{"formula": "an O vacancy with added F near the interface of SiO2 on Si0.75Ge0.25(001) strained to Si", "case": "5.6 Å into the amorphous SiO2 from interface 1", "xc": "DFT-r2SCAN", "remark": "one site in one model; shallow levels aren't counted", "stable defect charge at E_F − E_V = 0, with E_V that of Si0.75Ge0.25 [e]": 1, "stable charge state at the CBM of Si0.75Ge0.25 [e]": 0.00}
{"formula": "cubic diamond (C)", "case": "Al_{C}–V_{C} pair, charge 0, spin 1/2, about Cs symmetry, nucleus: C with 3 C at 1.51 to 1.53 Å and 1 Al at 1.98 Å, 4.04 Å from the atom with the most spin", "xc": "r²SCAN on HSE06 geometries", "remark": "in a test radical the isotropic part was over 25% off the all-electron value", "¹³C Fermi contact term a [MHz]": 65.2, "axial component b of the carbon-13 hyperfine tensor (A∥ = a + 2b) [MHz]": 19.5}
{"formula": "m-HfO2", "case": "Fe_{i}, lowest formation energy configuration for each q", "xc": "DFT-r2SCAN", "remark": "not checked against measurements", "defect relaxation volume in charge state +1 at E_F = E_VBM [Å³]": 7.1, "Ω_rel for q = +1 with E_F at the conduction-band minimum [Å³]": 7.9}
{"formula": "α-cristobalite SiO2(101) with 4.9 single silanols per nm²", "case": "band of the Si-O stretch of OH bonded to Si (mixed with the motion of the slab's own bonds; the higher in wavenumber of 2 such; 2 modes per cell) at the reacting site before the step O-HfCl3* + glycol → O-HfCl2(OCH2CH2OH)* + HCl (earlier: HfCl4 binds at O-H and loses Cl as HCl), 1.6 nm² cell", "xc": "DFT-PBEsol", "remark": "such values missed their lab check in r2SCAN+rVV10", "intensity-weighted band center in the harmonic approximation [cm-1]": 966}
{"formula": "hydroxylated monoclinic ZrO2(-111), with 4.5 bridging OH per nm²", "case": "C atom (bonded to 3 C and Hf; one of 2 alike) of intact adsorbed Hf(MeCp)2Me(OMe), coverage 0.75 per nm²", "xc": "r²SCAN on r²SCAN+rVV10 geometries", "C Bader charge (ground state) [e]": -0.06, "final-state Bader charge of C, including the core-hole charge [e]": -1.25, "adsorbate's uptake of Bader electrons in response to core ionisation (overstates the charge transfer)": 0.12, "spread of initial-state C 1s binding-energy shifts over like sites (maximum minus minimum) [eV]": 0.14}
{"formula": "dimerized Si(100) (2×1) with a monolayer of F, one on each dimer atom", "case": "N atom (bonded to 2 C and Ti; one of 3 alike) of intact adsorbed Ti(NMe2)4, adsorbate coverage of 0.85 per nm²", "xc": "HSE06 ΔSCF on r²SCAN+rVV10 geometries", "remark": "not checked against measurements; partly dissociated, with a bond stretched by over 18%; at best metastable, as a reacted form is lower", "N 1s binding energy shift relative to N bonded to 2 C and Ti in gas-phase TDMAT [eV]": 1.10}
{"formula": "Si0.5Ge0.5(100)-(2×1), with one Cl on each dimer atom", "case": "etch step H(g) → H (on the site's own Si), with the surface's Si-Ge parted (the first reaction of H• near the Si-Ge back bond of (*Ge)(*GeCl)(*Si)SiCl), 1.22 nm² cell", "xc": "r²SCAN+rVV10", "remark": "this method missed its lab check on barriers; another bond may react more easily; one random arrangement of the alloy; semilocal DFT tends to lower or remove radicals' barriers; the saddle may be that of another motion", "activation barrier relative to the adsorbed state [eV]": 0.00, "TS energy relative to separated reactants [eV]": -0.07, "reverse barrier [eV]": 1.30, "overall barrier (largest rise from any state to a later one) [eV]": 0.00}
{"formula": "fluorinated anatase TiO2(101), with 5.2 terminal F and 5.2 bridging F per nm²", "case": "O atom (bonded to C, and to Ti of the surface) of intact adsorbed HCOOH, adsorbate coverage of 0.86 per nm²", "xc": "HSE06 ΔSCF on r²SCAN+rVV10 geometries", "remark": "its lab check passed, but had no case like this", "O 1s binding energy (referenced to the vacuum level of the adsorbate-free surface, calibrated to one measured line) [eV]": 539.50, "O 1s relative binding energy (substrate line set to zero) [eV]": 1.96}
{"formula": "Mg-Zr co-doped h-BN-like AlN (16.7% Mg, 16.7% Zr of cation sites), constrained to be planar", "case": "ε_xx = ε_yy = -3% referred to the wurtzite phase's (0001) plane, one SQS realization, Al32Mg8Zr8N48", "xc": "r²SCAN+rVV10", "volume per cation site [Å³]": 20.36, "c/a": 1.510, "average in-plane stress (positive = tensile, negative = compressive) [GPa]": -42.8}
{"formula": "AlN", "case": "O_{N}–Zr_{Al} pair, charge -1, spin 1/2, about Cs symmetry, nucleus: Al with 4 N at 1.87 to 1.89 Å, 2.95 Å from the atom with the most spin, mean of 2 alike", "xc": "DD-PBE0 on HSE06 geometries", "remark": "the sign means little, as η is near 1", "²⁷Al C_Q [MHz]": 2.46}
{"formula": "breaking of the Si-O bond in a cluster model of SiO2, SiF3-OSiH3, on reaction with H3PO4 in the aqueous phase", "case": "extra explicit waters: 4, etchant: 1 M, mechanism: associative", "xc": "ωB97M-V/SMD//B3LYP-D4", "remark": "this method missed its lab check", "ΔG of the reactant complex vs. separated reactants (25 °C) [kJ/mol]": 18.2, "Gibbs free energy of the first transition state (Si-O bond formation) relative to the separated reactants at 25 °C [kJ/mol]": 20.0, "relative free energy ΔG of the adduct IM1 at 25 °C (separated reactants taken as zero) [kJ/mol]": 4.3, "ΔG of TS2 vs. separated reactants (Si–O formation, 25 °C) [kJ/mol]": 33.3, "relative free energy at 25 °C of the adduct formed as the second intermediate, with the sum of the isolated reactants set to zero [kJ/mol]": 7.5, "relative free energy ΔG of the adduct INT3 at 25 °C with the separated reactants as reference [kJ/mol]": 18.7}
{"formula": "bare α-Al2O3(1-102)", "case": "surface Al atom (bonded to 5 O, and to N of the adsorbate; 0.2 Å below the adsorbate-free surface's top heavy atom) beside intact adsorbed aniline, coverage 0.82 per nm²", "xc": "r²SCAN on r²SCAN+rVV10 geometries", "Al Bader charge (ground state) [e]": 2.50, "final-state Bader charge of Al, including the core-hole charge [e]": 2.92}
{"formula": "reaction Al(N(CH3)2)3* → Al(N(CH3)2)2* + N(CH3)2* on Al-terminated RuAl(100) precovered with 3.1 N(CH3)2 per nm²", "case": "supercell area of 1.61 nm²", "xc": "rev-vdW-DF2", "remark": "this method missed its lab check on clean surfaces' barriers; the layer rearranges into a higher form than its reference, and a lower one may exist; the search may have missed a lower arrangement of the layer; any barrier to entering the layer is left out", "E_a,app (from the gas-phase reactant) [eV]": -1.47}
{"formula": "fivefold-coordinated site on GaF3(01-12)", "case": "ligand transfer F* + BCl3 → Cl* + BFCl2, which hands Cl to a top Ga atom (originally bonded to 5 F), 2.01 nm² supercell", "xc": "ωB97M-V//r²SCAN+rVV10", "remark": "not checked against measurements", "energy of the deepest well located, relative to the separated reactants [eV]": -2.06}
{"formula": "BN", "sg": "F-43m", "case": "Si_{B}, charge 0, spin 1/2, about C3v symmetry, nucleus: N with 4 B at 1.55 to 1.57 Å, 3.94 Å from the atom with the most spin, mean of 3 alike", "xc": "DFT-HSE06", "remark": "this charge is never the stable one; the cell is far too small for this state", "isotropic ¹⁴N hfcc [MHz]": 16.6, "axial part b of the ¹⁴N hyperfine interaction (A∥ = a_iso + 2b) [MHz]": 0.01, "C_Q(¹⁴N) [MHz]": -0.16, "nuclear quadrupole coupling asymmetry η": 0.58, "N↑ − N↓ in the atom's Voronoi cell [electrons]": 0.005, "local s-channel spin population (PAW-sphere projection) [electrons]": 0.005}
{"formula": "GaN(0001), with three F for every four top Ga atoms", "case": "reaction GaBr2* + F* + SiBr4(g) → GaBr3* + SiFBr3(g) at a top Ga atom (originally bonded to 3 N and 3 F), 1.40 nm² cell", "xc": "rev-vdW-DF2//r²SCAN+rVV10", "remark": "not checked against measurements; a state may be metastable; the polar slab has an unscreened field", "reaction energy of the ligand uptake step [eV]": -0.97}